Compound & Space group & Case & Theory & Lowest ω_opt(Γ) (< 0 if imaginary) [cm^-1] \\
\hline
orthorhombic CsZn2GaSe4 & I222, orthorhombic & - & PET-OMAD-S (machine-learned potential) & -44.06 \\
orthorhombic MoIr & Cmmm, orthorhombic & - & HSE06 & -143.8 \\
CsRb2NbSe3Te & Cm & - & PBEsol & 32.20 \\
Rh3In & Pm-3m & on the lattice of Pt3In & rev-vdW-DF2 & 92.51 \\